Simulation summary

orthorhombic terbium chromium boride TbCrB4 (Pbam, orthorhombic) | DFT-r2SCAN | density of states at the Fermi level: 0.043 per eV per atom